DFT results

compound; theory; remark; result
C diffusion along the Σ3 (112)[1-10] symmetric tilt grain boundary in bcc W; RPBE; the same calculation in r2SCAN missed its lab check; "Em of interstitial C along [1-10] 2.32 eV; Em of interstitial C along [11-1] 2.54 eV"
C diffusion along the Σ5 (001) twist grain boundary in fcc Rh; RPBE; "the same calculation in r2SCAN missed its lab check; may depend on the cell's width"; Em of interstitial C along [-130] 0.95 eV
diffusive transport of carbon along the Σ5[001](210) symmetric tilt GB in niobium (bcc); PBEsol; the same calculation in r2SCAN missed its lab check; "Em of interstitial C along [001] 1.54 eV; Em of interstitial C along [1-20] 2.17 eV"
C diffusion along the (10-12)[1-210] symmetric tilt grain boundary in hcp Ru; PBEsol; the same calculation in r2SCAN missed its lab check; "Em of interstitial C along [1-210] 0.91 eV; Em of interstitial C along [10-1-1] 2.25 eV"